{"compound": "dimerized Si(100) (2×1) with a monolayer of Cl, one on each dimer atom", "system": "surface Si atom (bonded to 3 Si, and to F of the adsorbate; 3.2 Å below the adsorbate-free surface's top heavy atom) beside reacted NF3 (split into N (on Si) and 3 × F (on Si)), θ = 0.85 nm⁻²", "method": "r2SCAN on r2SCAN+rVV10 geometries", "remark": "other products may be lower", "Q_Bader of Si (ground state) [e]": 0.70, "atoms-in-molecules (AIM) charge on Si with the core vacancy present and its charge counted [e]": -0.37}
{"compound": "zircon-type HfSiO4", "system": "Hf-site Ti, charge 0, atom: Si with 4 O at 1.63 to 1.64 Å, 3.6 Å from the defect", "method": "r2SCAN", "QTAIM atomic charge of Si in the ground state [e]": 3.18, "change in Si Bader charge relative to the perfect crystal [e]": -0.01}
{"compound": "(111)-oriented CoSi2 with a bare surface ending in the atomic planes Si, Co, Si", "system": "surface Si atom (bonded to 3 Co and Si, and to O of the adsorbate; level with the adsorbate-free surface's top heavy atom) beside intact adsorbed CO2, θ = 0.91 nm⁻²", "method": "r2SCAN on r2SCAN+rVV10 geometries", "Q_Bader of Si (ground state) [e]": 1.12, "atoms-in-molecules (AIM) charge on Si with the core vacancy present and its charge counted [e]": 0.30}
{"compound": "Nb", "space_group": "Im-3m", "system": "vacancy-assisted Si migration, on the Nb sublattice, in a pair with one Nb vacancy", "method": "r2SCAN", "q_Bader(Si) at the transition state [e]": -0.98, "μ(Si) at the transition state [μB]": 0.0, "transition-state relaxation volume [Å3]": -11.4, "d_min(Si-Nb) at the TS [Å]": 2.72}
{"compound": "4H-SiC", "system": "C-site B next to C-site F, 4H structure, charge state 0, at the carbon site coordinated by 4 silicon atoms at 1.89 Å", "method": "r2SCAN", "q_Bader(Si) for one atom 1.7 Å from the defect center [e]": 1.88, "average Bader charge of 2 Si atoms 2.3 Å from the defect center [e]": 2.55, "average Bader charge of 2 Si atoms 2.4 Å from the defect center [e]": 2.79, "average Bader charge of 2 C atoms 2.4 Å from the defect center [e]": -2.75, "q_Bader(Si) for one atom 2.9 Å from the defect center [e]": 2.74, "q_Bader(C) for one atom 3.1 Å from the defect center [e]": -2.74}
{"compound": "bare TiN(100)", "system": "Si atom (bonded to 2 H, and to Ti of the surface) of intact adsorbed SiH2I2, coverage 0.86 per nm²", "method": "r2SCAN on r2SCAN+rVV10 geometries", "remark": "partly dissociated, with a bond stretched by over 18%", "Q_Bader of Si (ground state) [e]": 1.29, "atoms-in-molecules (AIM) charge on Si with the core vacancy present and its charge counted [e]": 0.67, "Bader electrons gained by the adsorbate upon core-hole creation (overestimates the charge transfer)": 0.70}
{"compound": "β-Si3N4 (0001) facet functionalized with OH at 6.0/nm² and NH at 6.0/nm²", "system": "surface Si atom (bonded to O and 3 N; 1.3 Å below the surface's top heavy atom; one of 9 alike)", "method": "r2SCAN on r2SCAN+rVV10 geometries", "remark": "the surface is metastable, as it has a lower form", "Q_Bader of Si (ground state) [e]": 3.12, "atoms-in-molecules (AIM) charge on Si with the core vacancy present and its charge counted [e]": 3.17}
{"compound": "low quartz (SiO2)", "system": "O-site C next to O-site S, q = 0", "method": "r2SCAN", "average Bader charge of 2 Si atoms 1.9 Å from the defect center [e]": 3.12, "average Bader charge of 2 O atoms 2.7 Å from the defect center [e]": -1.61, "q_Bader(Si) for one atom 2.8 Å from the defect center [e]": 3.12, "q_Bader(O) for one atom 2.9 Å from the defect center [e]": -1.62, "q_Bader(O) for one atom 3.0 Å from the defect center [e]": -1.62, "q_Bader(O) for one atom 3.1 Å from the defect center [e]": -1.62}